| crystal | symmetry | system | functional | remark | result |
|---|---|---|---|---|---|
| wurtzite CdSe (P63mc) with Cl on 6.25% of the Se sites (1.1×10²¹ cm⁻³) | - | periodic array of neutral dopants, at the undoped r2SCAN+rVV10 lattice, no spin-orbit coupling | HSE06 on r2SCAN geometries | not checked against measurements | ε$_{F}$ − ε$_{c}$ 1.495 eV |
| bismuth oxyselenide | I4/mmm | anti-ThCr2Si2-type structure | r²SCAN | - | Bader atomic charge on Bi, site with 4 O neighbours 1.76 e; QTAIM atomic charge of O at the site neighbouring 4 Bi and 4 O -1.24 e; Bader charge of Se (on the site beside 8 Bi and 8 O and 4 Se) -1.05 e |
| Si(OCH$_{2}$)(OCH$_{3}$)$_{3}$ + HBr abstraction channel of the gas-phase Br + Si(OCH$_{3}$)$_{4}$ reaction | - | - | collision-limit rate theory on r2SCAN-D4//ωB97X-D3(BJ) | no saddle was found, and the real rate may be far lower | upper bound on log10(k$_{∞}$/cm³ molecule⁻¹ s⁻¹) at 100 °C -10.4; upper bound on log10(k$_{∞}$/cm³ molecule⁻¹ s⁻¹) at 200 °C -9.8; upper bound on log10(k$_{∞}$/cm³ molecule⁻¹ s⁻¹) at 300 °C -9.6; upper bound on log10(k$_{∞}$/cm³ molecule⁻¹ s⁻¹) at 400 °C -9.5 |
| zinc-blende GaAs | F-43m | Mg on Ga's site next to a vacancy of As, charge +1, spin 1/2, about C3v symmetry, nucleus: Mg with 3 As at 2.55 to 2.56 Å, part of the defect, 4.09 Å from the atom with the most spin | HSE06 | this charge is never the stable one; not fully relaxed; the isotropic part lacks core polarization | ²⁵Mg isotropic hyperfine coupling constant -5.04 MHz; b(²⁵Mg) = (A∥ − a)/2 -1.24 MHz |
| low-density amorphous InGaZnO$_{4}$ (5.24 g/cm³) | - | O atom (neighbours Ga at 1.82 Å (which has 4 O), In at 2.10 Å (4 O), In at 2.12 Å (5 O); 3.36 Å from the defect) at an O vacancy with one H 3.8 Å away (charge 0; as H on metal; the missing O was bonded to 1 In and 2 Zn; the metals nearest to the vacant site are Zn at 1.8 Å, In at 1.9 Å, Zn at 2.1 Å, Zn at 2.5 Å and Zn at 3.2 Å) | r²SCAN | not checked against measurements; a learned potential made the glass; this form is never the stable one in HSE06 | oxygen-17 isotropic hyperfine coupling (HFC) -56.3 MHz; oxygen-17 principal hyperfine parameter A of smallest magnitude -45.4 MHz; principal value of A(¹⁷O) with the second-largest magnitude -45.4 MHz; largest-magnitude principal component of the oxygen-17 hyperfine interaction -78.0 MHz |
| wurtzite AlN co-doped with Zn (16.7% of cation sites) and Zr (16.7% of cation sites) | - | (0001) film, +1% biaxial strain, one Al$_{32}$Zn$_{8}$Zr$_{8}$N$_{48}$ SQS, lowest-barrier unconstrained switching path found, 48 f.u. | r2SCAN+rVV10 | not checked against measurements | polarization switching barrier 67.1 meV per formula unit |
| a single Rh adatom at a close-packed step of Al(100) | - | - | RPBE | the same calculation in r2SCAN+rVV10 missed its lab check on barriers; the adatom is metastable, as it's lower once it enters or rearranges the surface | activation energy for adatom hopping along the foot of the step 0.640 eV |
| silanol-terminated SiO$_{2}$ (α-cristobalite, (101) face) with 4.9 single ≡Si–OH sites per nm² | - | N atom (in CH5GaN; bonded to 2 H and Ga; accepting an H bond from O) of the adsorbed product of the step O-GaMe2* + NH3 → O-GaMe(NH2)* + CH4 (earlier: GaMe3 binds at O-H and loses Me as CH4), adsorption density 0.61 nm⁻² | r2SCAN ΔSCF on r2SCAN+rVV10 geometries | not checked against measurements; the product may have lower forms | shift in N 1s core ionisation energy relative to nitrogen attached to 3 H in NH$_{3}$ gas -1.06 eV; ΔBE_initial(N 1s) vs. N bonded to 3 H in NH$_{3}$(g) 1.01 eV; core-hole screening part of the N 1s CLS relative to N coordinated to 3 H in an isolated NH$_{3}$ molecule -2.07 eV |
| amorphous HfO$_{2}$ surface carrying 6.7 × 10¹⁴ OH/cm² | - | band of the Hf-O stretch of OH bonded to two Hf (the higher in wavenumber of 2 such; 2 modes per cell) at the reacting site after the step O-HfCl3* + H2O → O-HfCl2(OH)* + HCl (earlier: HfCl4 binds at O-H and loses Cl as HCl), cell area 1.2 nm² | r2SCAN+rVV10 | such values missed their lab check in r2SCAN+rVV10; one small patch, and a learned potential made the glass; the product may have lower forms; less sure, as it couples to atoms that were held | intensity-weighted mean harmonic frequency 517 cm⁻¹; harmonic vibrational frequency upon H-to-D isotopic substitution 450 cm⁻¹ |
| hydroxylated hexagonal La2O3(0001), with 10.0 OH per nm² | - | C atom (in C7H12NOZr; bonded to H, 2 C and Zr; one of 5 alike) of the adsorbed product of the step O-Zr(C5H5)(NMe2)2* + H2O → O-Zr(C5H5)(NMe2)(OH)* + HNMe2 (earlier: ZrCp(NMe2)3 binds at O-H and loses NMe2 as HNMe2), coverage 0.83 per nm² | PBEsol ΔSCF on r2SCAN+rVV10 geometries | not checked against measurements; one of several forms of this termination; the surface is metastable, as it has a lower form; the product may have lower forms; a little less sure, as it converged slowly | ΔBE(C 1s) vs. gas-phase ZrCp(NMe2)3 C bonded to H, 2 C and Zr -1.72 eV |
| extra Sc atom in organosilicate glass (SiCOH) with one methyl group to three Si | - | charge state q = 0, lowest-energy site per supercell, averaged over supercells | DD-PBE0 on r2SCAN geometries | not checked against measurements; the glass is a bond-switching model | solution energy relative to an isolated Sc atom -2.00 eV |
| a free-standing (111) film of 5 cation layers cut from cubic (fluorite, Fm-3m) CeO2 | - | with 3 × (O replaced by NH) on each face per 51 Å² cell | r2SCAN+rVV10 | not checked against measurements | average bond length d$_{avg}$ in cation layer 1 from the surface (mean of both sides of the slab) 2.371 Å; average bond length d$_{avg}$ in cation layer 2 from the surface (mean of both sides of the slab) 2.350 Å; average bond length d$_{avg}$ in cation layer 3 from the surface (mean of both sides of the slab) 2.350 Å |
| freestanding HfO$_{2}$ membrane with (001) faces and 6 cation layers, derived from the monoclinic P21/c polymorph | - | p(2×1), clean surfaces, 1 Zr on Hf sites per 53 Å², dopants one cation layer below the surface | r2SCAN on r2SCAN+rVV10 geometries | the same calculation in r2SCAN+rVV10 missed its lab check | segregation energy from the film's middle (negative if favorable) -0.014 eV per Zr |
| antiferrodistortive STO | - | substitutional cobalt on the titanium site, net charge +1, spin quantum number 1, approx. C1 local symmetry | r2SCAN on HSE06 geometries | a lower, rearranged state exists; some of the distortion may be the host's own | integrated spin density summed over all Co sites 1.40 electrons; integrated spin density summed over all O sites 0.61 electrons; integrated spin density summed over all Sr sites 0.01 electrons; integrated spin density summed over all Ti sites -0.02 electrons |
| silicon | Fd$\bar{3}$m | gallium interstitial at the 90° Shockley partial, Burgers vector 1/6⟨112⟩, line along ⟨110⟩, glide plane (111), core structure: glide set, with the single-period reconstruction, one defect per 15.4 Å of line | r²SCAN | not checked against measurements | Fermi level above the bulk VBM at which the defect at the core changes between charge states +1 and 0 0.27 eV; Fermi level above the bulk VBM at which the defect at the core changes between charge states 0 and -1 0.51 eV |
| gas-phase dissociation Ge(hmds)2 → Ge(hmds) + hmds | - | hmds: bis(trimethylsilyl)amido | r2SCAN-D4//ωB97X-D3(BJ) | not checked against measurements | bond dissociation energy D_0 3.32 eV |
| gas-phase dissociative electron attachment e⁻ + In(iPr)2 → In(iPr) + iPr⁻ | - | - | CCSD(T)//ωB97X-D3(BJ) | not checked against measurements | thermochemical threshold at 0 K 1.01 eV |
| clean Cu(111) | - | Cl atom (bonded to C, and to Cu of the surface; one of 2 alike) of intact adsorbed CCl4, adsorption density 1.14 nm⁻² | PBEsol ΔSCF on r2SCAN+rVV10 geometries | not checked against measurements; at best metastable, as a reacted form is lower | Cl 2p3/2 BE shift (after adding the work function of the surface without adsorbates, reference: Cl attached to C in CCl$_{4}$ vapor) -2.02 eV |
| rutile tin dioxide | P4$_{2}$/mnm | pair made of substitutional nitrogen on the oxygen site and substitutional zinc on the tin site, charge +3, C1 symmetry, local vibrational mode: the highest of 3 | r²SCAN | its lab check passed, but had no case like this | harmonic wavenumber 1268 cm⁻¹; harmonic wavenumber after ¹⁴N → ¹⁵N isotopic substitution at the defect N atom 1246 cm⁻¹ |
| vanadium aluminum carbide | P6$_{3}$/mmc | substitutional tin on the aluminum site | PBEsol on r2SCAN geometries | not checked against measurements | Sn impurity formation energy, referenced to bulk Sn and bulk Al 0.44 eV |
| heavily selenium-doped InN (P63mc, 6.25% of the nitrogen replaced, 2.0×10²¹ dopant atoms/cm³) | - | periodic dopants in charge state q = 0, undoped lattice parameters from r2SCAN, w/o SOC | TASK on r2SCAN geometries | not checked against measurements | ratio of doped to pristine band group velocity at the Fermi level, with supercell folding corrected for 0.99; band-unfolding weight on the Fermi surface 87 %; relative Se weight in the band's Fermi-surface states 1.5 %; projection of the pristine host band onto the atom the dopant replaces, at the Fermi surface 3.9 % |
| SiO$_{2}$ on (001)-oriented Si with 1.5% compressive biaxial strain applied | - | O atom (bonded to 2 Si at 1.59 Å with an angle of 164°; 5.7 Å from the defect's centre; 5.9 Å into the amorphous SiO2 from the other interface) at interstitial H (charge +1; 4.8 Å into the amorphous SiO2 from the interface) in a stack | PBEsol ΔSCF on HSE06 geometries | atoms' shifts narrowly missed their lab check; one small model of the interface | ΔE$_{B}$(O 1s) relative to the same atom in the defect-free system 0.52 eV; initial-state part of the defect-induced O 1s BE shift (same atom, with vs. without the defect) 0.54 eV; final-state (screening) contribution to the O 1s binding energy shift relative to the same atom in the defect-free structure -0.02 eV |
| wurtzite beryllium oxide | P6$_{3}$mc | pair made of substitutional boron on the beryllium site and substitutional boron on the beryllium site, q = 0 | r²SCAN | such values missed their lab check | O 1s XPS binding energy shift from the pristine host (initial-state approximation, one atom 1.7 Å away from the defect center) -0.68 eV; average change in oxygen 1s binding energy from its perfect-crystal value for 2 atoms 1.9 Å from the defect center (initial-state approximation) 0.86 eV; average change in oxygen 1s binding energy from its perfect-crystal value for 2 atoms 2.1 Å from the defect center (initial-state approximation) 0.61 eV; O 1s XPS binding energy shift from the pristine host (initial-state approximation, one atom 2.3 Å away from the defect center) 0.75 eV; O 1s XPS binding energy shift from the pristine host (initial-state approximation, one atom 3.6 Å away from the defect center) -1.90 eV |
| a-InGaO (In:Ga = 1:2) | - | O atom (bonded to 1 In and 2 Ga; 2.40 Å from the defect) at an O vacancy (charge +2; the missing O was bonded to 1 In and 2 Ga; nearest metals Ga at 2.0 Å, Ga at 2.1 Å, In at 2.2 Å, Ga at 3.3 Å and Ga at 3.5 Å) | r²SCAN | such values missed their lab check; a learned potential made the glass | ¹⁷O QCC (C_Q) 6.16 MHz; EFG tensor asymmetry 0.35 |
| SiH$_{3}$N(CH$_{3}$)$_{2}$ adsorbed at 2.4 (CH$_{3}$)$_{3}$CN nm⁻² precoverage on the Si-terminated tetragonal MoSi$_{2}$(112) surface | - | surface cell area 1.65 nm² | rev-vdW-DF2 | - | longest C-N bond length in the adsorbate 1.46 Å; nitrogen–silicon bond length in the adsorbate 1.73 Å; longest Si-H bond length in the adsorbate 1.50 Å |
| clean Rh(111) | - | band of the C-C stretch of CH bonded to two C and Co (mixed with the bend of CH bonded to two C and Co; the higher in wavenumber of 2 such; 2 modes per cell) at the reacting site after the step CoCp(CO)2 → Co(C5H5)(CO)* + CO*, cell area 1.0 nm² | PBEsol | such values missed their lab check in r2SCAN+rVV10; the product may have lower forms | intensity-weighted mean harmonic frequency 1349 cm⁻¹ |
| hydroxylated α-Al$_{2}$O$_{3}$ (0001) facet with bridge-bonded OH at a surface concentration of 15.3/nm² | - | O atom (in a molecule with no bond to the surface; bonded to H and C; accepting 2 H bonds from O, donating an H bond to O) of intact adsorbed BuOH, adsorption density 0.73 nm⁻² | HSE06 ΔSCF on r2SCAN+rVV10 geometries | not checked against measurements | core-level O 1s binding-energy shift (relative to O bonded to H and C in gaseous BuOH) -1.95 eV |
| amorphous 1:4:1 indium-gallium-zinc oxide | - | Ga atom (bonded to 5 O at 1.86 to 2.04 Å) (the lower in coupling of 2 such), defect-free quenched configuration #4 | LAK on r2SCAN geometries | such values missed their lab check; a learned potential made the glass | ⁷¹Ga quadrupolar coupling constant C_Q -20.4 MHz |
| pristine RuAl (110) facet | - | surface Ru atom (bonded to 6 Al and 4 Ru, and to O of the adsorbate; level with the adsorbate-free surface's top heavy atom) beside intact adsorbed phenol, adsorption density 1.00 nm⁻² | r2SCAN on r2SCAN+rVV10 geometries | - | net Bader charge of the ruthenium atom in the ground state -1.57 e; Bader charge of Ru with the core hole (hole charge included) -1.43 e |
| zirconium silicate | I4$_{1}$/amd | pair made of substitutional fluorine on the oxygen site and substitutional fluorine on the oxygen site, charge +1, spin 1/2, about C2 symmetry, nucleus: Zr with 6 O at 2.14 to 2.33 Å and 2 F at 2.32 Å, with the most spin | r2SCAN on HSE06 geometries | not checked against measurements; this charge is never the stable one | e²qQ/h (⁹¹Zr) -27.7 MHz |
| gaseous La(C5Me5)2(C5HMe4) (C5HMe4 has SMILES Cc1c(C)c(C)[cH-]c1C) | - | corresponding to a hypothetical crystal of space group P$\bar{1}$ with a primitive cell of 4 formula units, packed as in the Dy analogue | rev-vdW-DF2 | - | electric dipole moment 0.36 D; mean bond length ⟨d(La–C)⟩ 2.873 Å |
| molecular O$_{2}$ at an interstitial site in a-In-Zn-O (In:Zn atomic ratio 1:2) | - | averaged over void-adjacent sites | DD-PBE0 | a learned potential made the glass; not checked against measurements, and a related check on crystals missed | (1-/0) defect level below the bottom of the conduction band 1.20 eV |